| crystal | symmetry | system | theory | remark | maximum traction under rigid separation (estimated at the r2SCAN peak-traction opening) [GPa] |
|---|---|---|---|---|---|
| GeTe (germanium telluride) | No. 160 | decohesion between adjacent (0001) planes, polar rhombohedral structure, cut between atomic planes 2.24 Å apart, with Ge outermost on one side and Te on the other | PBEsol on rescaled r2SCAN geometries | not checked against measurements | 4.32 |